First-principles data

gas-phase reaction LaCp3(NMe3) → LaCp3 + NMe3 by PBE0-D3(BJ) (remark: not checked against measurements) → reaction enthalpy for bond cleavage at 298 K 71.2 kJ/mol, entropy change of the reaction at 298 K and 1 bar 172 J/(mol K)
gas-phase reaction YCl3(CO) → YCl3 + CO by ωB97M-V//PBE0-D3(BJ) (remark: not checked against measurements) → reaction enthalpy for bond cleavage at 298 K 55.9 kJ/mol, Gibbs free energy change of the reaction at 298 K and 1 bar 18 kJ/mol, Gibbs free energy change of the reaction at 500 K and 1 bar -9 kJ/mol, Gibbs free energy change of the reaction at 700 K and 1 bar -36 kJ/mol
the gas-phase reaction CrI3 → CrI2 + I by PBE0-D3(BJ) → reaction enthalpy for bond cleavage at 298 K 155.4 kJ/mol, entropy change of the reaction at 298 K and 1 bar 131 J/(mol K)
gas-phase reaction TaF4(NMe2) → TaF3(NMe2) + F by ωB97M(2)//PBE0-D3(BJ) → reaction enthalpy for bond cleavage at 298 K 589.0 kJ/mol